Simulation summary

r2SCAN+rVV10 shifted to the HSE06 gap predicts that C21H48N3NaZn [P1] has an energy at which direct absorption first reaches 1 per micrometre of 4.06 eV, a calculated offset of the absorption onset above the band gap of 0.05 eV, an energy at which direct absorption first reaches 10 per micrometre of 5.56 eV, a direct absorption coefficient at 589 nm of 0.00 per μm and an ideal PCE at 0.5 μm absorber thickness (direct transitions only) of 0.0 %.
r2SCAN shifted to the HSE06 gap predicts that Cs4As2O7 [C2] has an energy at which direct absorption first reaches 1 per micrometre of 6.20 eV, a calculated offset of the absorption onset above the band gap of 0.70 eV, an energy at which direct absorption first reaches 10 per micrometre of 6.57 eV, a direct absorption coefficient at 589 nm of 0.00 per μm and an ideal PCE at 0.5 μm absorber thickness (direct transitions only) of 0.0 %.